Simulation summary

With PET-OMat-S (machine-learned potential), we obtain for the P_{Si} defect (site 1 of 3) in ordered Ge0.1Si0.9 [I-4, no. 82] (1 in 27) a substitutional energy of 0.1 eV.
Calculations on the Cd_{Al} defect in ordered In0.5Al0.5P [P-4m2, no. 115] (1 in 8) with PBE (remark: doubtful) yield a substitutional energy of 1.8 eV.
With PET-OMat-S (machine-learned potential), we obtain for the B_{C} defect in MgCNi3 [R-3m, no. 166] (1 in 7) a substitutional energy of -0.6 eV.
Calculations on the In_{Cd} defect in ordered Cd0.75Zn0.25S [P-43m, no. 215] (1 in 12) with LDA yield a substitutional energy of 0.9 eV.
Calculations on the W_{V} defect in tetragonal rutile VO2 (1 in 8) with LAK (remark: doubtful: it includes the strain energy of another functional's geometry) yield a substitutional energy of 0.4 eV.
With r2SCAN, we obtain for the Sb_{W} defect in NbWSe4 [P-6m2, no. 187] (1 in 4) (remark: doubtful: it includes the strain energy of another functional's geometry) a substitutional energy of 3.5 eV.
With PBEsol, we obtain for the Ge_{Ga} defect in LiPdGaCl6 [P-31c, no. 163] (1 in 4) a substitutional energy of 0.8 eV.
With PBEsol+D3(BJ), we obtain for the In_{Cd} defect in CdZn5STe5 [P3m1, no. 156] (1 in 4) (remark: doubtful: it includes the strain energy of another functional's geometry) a substitutional energy of 0.8 eV.
With BLYP, we obtain for the B_{C} defect in cubic diamond (C) (1 in 54) (remark: doubtful: it includes the strain energy of another functional's geometry) a substitutional energy of 0.9 eV.
Calculations on the Hf_{Zr} defect in ordered Zr0.25Ti0.75Si [Pm, no. 6] (1 in 4) with LDA yield a substitutional energy of 0.2 eV.
Calculations on the As_{Te} defect in Bi2TeI [R-3m, no. 166] (1 in 8) with r2SCAN+D3(BJ)-ATM (remark: doubtful) yield a substitutional energy of 0.6 eV.
With r2SCAN, we obtain for the K_{La} defect (8-fold site) in La5Pb3 [P63/mcm, no. 193] (1 in 20) a substitutional energy of 1.1 eV.
Calculations on the Cl_{Se} defect in ZrSe2 [P-3m1, no. 164] (under +0.75% of biaxial strain in the (0001) plane, 1 in 18) with LDA (remark: doubtful: it includes the strain energy of another functional's geometry) yield a substitutional energy of -1.1 eV.
Calculations on Fe substituting for W in WMoS2Se2 [P3m1] (1 in 4) with vdW-DF-C09 (remark: doubtful: it includes the strain energy of another functional's geometry) yield a substitutional energy of 2.2 eV.
Calculations on the Ge_{Al} defect (site 2 of 3) in ordered Ga0.5Al0.5N [P3m1, no. 156] (1 in 12) with MACE-MPA-0 (machine-learned potential) yield a substitutional energy of 2.9 eV.
With SevenNet-l3i5+D3(BJ) (machine-learned potential), we obtain for the Mg_{Sr} defect in calcite-type SrCO3 (1 in 8) a substitutional energy of 1.8 eV.